YRh2Sn (space group P63/mmc), Sb substituting for Sn, 1 in 8 by HSE06 -> average DOS within approximately ±0.4 eV of the Fermi level 0.493 states/eV per atom
Mg$_2$ZnN$_2$ (space group C2/m, #12) by r²SCAN -> volume 13.3 A^3/atom
Sc$_3$GeS$_2$ (space group P-3m1, #164) by HSE06 -> average DOS within approximately ±0.4 eV of the Fermi level 0.297 states/eV per atom, Voigt–Reuss–Hill shear modulus 59.83 GPa, VRH-averaged elastic modulus E 146.9 GPa, elastic stiffness coefficient c$_{11}$ 162.8 GPa, elastic stiffness coefficient c$_{12}$ 48.13 GPa, elastic stiffness coefficient c$_{13}$ 58.27 GPa
BaAgI$_3$(001) slab (space group C2/m, #12), 10.2 Å thin film by HSE06 -> conduction band minimum below the vacuum level 2.46 eV
BaAuBiSe3 (space group P21/m) by HSE06 -> calculated energy gap 1.35 eV
ZnGaSnSb$_3$(100) slab (space group Imm2, #44), 8.8 Å thin film by LDA -> work function Φ 4.66 eV
CsCrTe$_2$(11-20) slab (space group R-3m, #166), 4.1 Å thin film by PBEsol+SOC -> highest spin magnetic moment among all atomic sites 3.164 Bohr magnetons, maximum absolute local orbital moment 0.051 Bohr magnetons
Mn$_3$Au$_4$(110) slab (space group I4/mmm, #139), 11.7 Å thin film by PBEsol (remark: not the ground state) -> net magnetization 1.67 μB/atom